DFT results

## clean CoSi$_2$(111) surface with Si–Co–Si trilayer termination, surface Si atom (bonded to 4 Co; 2.9 Å below the surface's top heavy atom; one of 9 alike)
r²SCAN+rVV10 results
smallest bonded Si–Co distance: 2.30 Å
d$_{max}$(Si–Co): 2.31 Å